Formula  System  Theory  Remark  Classical electron-capture energy barrier from the crossing of the configuration-coordinate curves, initial charge 0 [eV]
4H-silicon carbide  C_Si-F_i, Si(h) site, total magnetization 1 μ_B (q = 0) and 0 μ_B (q = -1), metastable structure at q = -1  r2SCAN meta-GGA  one charge is never the lowest (negative U); the pair isn't bound at some charges; such barriers missed their lab check, and real ones can be far lower  0.09